Al$_7$P$_2$As$_2$Sb$_3$ (#160) | PET-OMat-S (machine-learned potential) | lowest optical phonon frequency at Γ (imaginary shown as negative): 33.25 1/cm
CoPS (#31), +2% strain along [100], no Poisson relaxation | r²SCAN | lowest optical phonon frequency at Γ (imaginary shown as negative): 201.1 1/cm
CaPbScIn (F-43m) | r²SCAN | E$_f$: -0.5 eV per atom
Ga$_3$AuMg$_3$Ge$_2$ (#189) | MACE-MPA-0 (machine-learned potential) | E$_f$: -0.2 eV per atom
Co3Pt (Pm-3m) | MGGAC | magnetic moment per atom: 1.5 μB/atom
In2C (P63/mmc) | r²SCAN+SOC | volume: 19 A^3/atom
CsC$_2$O$_2$ (#12) | DD-RSH-CAM | theoretical minimum vertical band gap: 6.325 eV
ScGaRb$_2$O$_4$ (#10) | GGA-PBEsol | theoretical band gap E$_g$: 3.0 eV
BiMgO$_3$ (#146) | DD-r²SCANH | theoretical minimum vertical band gap: 3.192 eV
LaBa$_2$SbO$_6$ (#148) | GGA-PBEsol | volume: 16 A^3/atom
AgCuBa$_2$C (#123) | rSCAN | average DOS within approximately ±0.2 eV of the Fermi level: 0.434 states/eV per atom
Sn$_3$Pt$_3$LaBa$_2$ (#155) | PET-MAD-S 1.6 (machine-learned potential) | volume: 28 A^3/atom
MnBaAs (#129) | HSE06+D3(BJ) (remark: doubtful: it relaxed to a cell whose proportions differ from the given one's by over 8%) | theoretical band gap E$_g$: 0.0 eV
Pb$_4$Fe$_2$RuIrSr$_2$ (#21) | HSEsol | theoretical band gap E$_g$: 0.0 eV
HfZrPb4 (P-1) | HSE06 | average DOS within approximately ±0.4 eV of the Fermi level: 0.340 states/eV per atom | mixing enthalpy with respect to Cmcm ZrPb$_2$ and Cmcm HfPb$_2$: -0.217 meV/atom
NbNa$_3$Se$_4$ (#217) | GGA-PBEsol | volume: 25 A^3/atom